{"compound": "CH3CH2CH2(a) → CH3CHCH2(a) + H(a) on the Ru(10-15) facet", "method": "rev-vdW-DF2", "remark": "this method missed its lab check", "activation barrier from the adsorbed reactant [eV]": 0.06}
{"compound": "CH3CH2CH2CH3(a) → CH3CH2CH2CH2(a) + H(a) on the Mo(110) facet", "method": "r2SCAN+rVV10//rev-vdW-DF2", "remark": "the same calculation in rev-vdW-DF2 missed its lab check", "activation barrier from the adsorbed reactant [eV]": 0.70, "energy of the transition state relative to the gas-phase reactant [eV]": 0.10}
{"compound": "the reaction PH3* → PH2* + H* on Rh(211)", "method": "RPBE//rev-vdW-DF2", "remark": "the saddle is mainly another motion than the bond's breaking", "activation barrier from the adsorbed reactant [eV]": 0.33, "energy of the transition state relative to the gas-phase reactant [eV]": -0.83}
{"compound": "NH3* → NH2* + H* on Ir(111) precovered with 13.6 F/nm²", "system": "A = 1.03 nm²", "method": "RPBE//rev-vdW-DF2", "activation barrier from the adsorbed reactant [eV]": 2.32, "reverse activation barrier from the separately adsorbed products [eV]": 0.80, "energy of the transition state less that on the clean surface, both relative to the gas [eV]": -0.48}